Calculations on an O atom (of a hydroxyl; neighbours Ga at 2.02 Å (which has 5 O), In at 2.06 Å (5 O); H at 0.981 Å; 0.98 Å from the defect) at interstitial H (charge +1; as a hydroxyl; nearest metals Ga at 2.5 Å, Ga at 2.6 Å, Zn at 2.6 Å, In at 2.7 Å and Ga at 2.9 Å) in a-InGaZnO4 (low density, 5.24 g/cc) (1 eV broadening, energies calibrated against the measured ZnO peak) with r2SCAN with half a core hole (remark: not checked against measurements; a learned potential made the glass) yield an O K-edge absorption cross section at the 1st of 2 peaks of 0.52 Mb and an O K-edge XANES peak height (absolute cross section, 2nd of 2 peaks) of 1.22 Mb.